Simulation summary

| compound | system | theory | result |
|---|---|---|---|
| gaseous Bi(NMe2)⁺ | doublet, cation of: (dimethylamido)bismuth | ωB97X-D3(BJ) | Hirshfeld charge on the Bi atom 0.78 e; Hirshfeld charge on the dimethylamido ligand 0.22 e; Hirshfeld spin population on the Bi atom 1.05; Hirshfeld spin population on the dimethylamido ligand -0.05 |
| gaseous Bi(NMe2)2⁻ | singlet, anion of: bis(dimethylamido)bismuth | ωB97X-D3(BJ) | Hirshfeld charge on the Bi atom -0.13 e; Hirshfeld charge on each dimethylamido ligand -0.43 e |
| gaseous Bi(SH)2⁻ | singlet, anion of: bis(sulfanyl)bismuth | ωB97X-D3(BJ) | Hirshfeld charge on the Bi atom -0.28 e; Hirshfeld charge on each sulfanyl ligand -0.36 e |
| gaseous Bi(OtBu)3⁺ | doublet, cation of: tris(tert-butoxo)bismuth | ωB97X-D3(BJ) | Hirshfeld charge on the Bi atom 0.79 e; least positive Hirshfeld charge on one tert-butoxo ligand -0.06 e; most positive Hirshfeld charge on one tert-butoxo ligand 0.33 e; Hirshfeld spin population on the Bi atom 0.01; lowest Hirshfeld spin population on one tert-butoxo ligand 0.00; highest Hirshfeld spin population on one tert-butoxo ligand 0.98 |